NbPdGe in P-62m, neutral Ge-on-Pd antisite, 27-atom cell | r2SCAN | average displacement of first-nearest-neighbor atoms away from the defect site 0.198 Å | max. displacement of host atoms 0.252 Å
InAl7N8 in Cm, neutral Al vacancy (site 1 of 5), 32-atom cell, from the pure elements | r2SCAN+rVV10 (remark: doubtful: it includes the strain energy of another functional's geometry) | defect formation energy 9.07 eV
InGa₄P₄As in No. 8, (010) surface plane, thickness t = 7.9 Å | HSE06 | γ_surf 0.74 J/m²
PdSe₂ in No. 205, Pb substituting for Pd (Pb(Pd)), 1 of 8 replaced | MVS | density of states within about 0.4 eV of the Fermi energy 0.563 states/eV per atom
In7As2Sb5 in P1, Se substituting for As (site 2 of 2), 1 in 4 | HSE06 (remark: doubtful) | substitutional energy 0.04 eV
ZrV2Te6, P substituting for Te (next to 2 V and 1 Zr) in a sheet, 1 in 18 | HSE06 (remark: doubtful) | work function 5.34 eV
ScGaAlN₃ in No. 156, Pb substituting for Sc (Pb(Sc)), 1 of 4 replaced | r2SCAN | lattice constant a 3.049 Å | c-axis lattice parameter 7.513 Å | mean dopant–neighbour distance over the 6 closest atoms 2.334 Å | atomic volume change ΔΩ/Ω0 3.812 %
MgLaSn in No. 139, neutral La monovacancy (V(La)), 30-atom supercell, referenced to the pure elements | HSE06 (remark: doubtful: it includes the strain energy of another functional's geometry) | defect formation energy 3.81 eV
Cu₃AgCd₂Ge₂Se₄Te₄ in No. 1 | HSE06 | average distance d_avg from Cu to the 4 nearest atoms 2.526 Å
HgZn3SSe3 in Cm, (010) surface, 6.0 Å film | EV93 | calculated minimum direct energy gap 1.826 eV
Ba2CuF6 in Cmce, neutral F vacancy (3-fold site), 36-atom cell | r2SCAN | average displacement of first-nearest-neighbor atoms away from the defect site -0.041 Å | max. displacement of host atoms 0.346 Å
Ru2Co3NiAl6 in Pmmm, neutral Al vacancy (next to 6 Al, 4 Co and 4 Ru), 24-atom cell | r2SCAN | average displacement of first-nearest-neighbor atoms away from the defect site -0.026 Å | max. displacement of host atoms 0.065 Å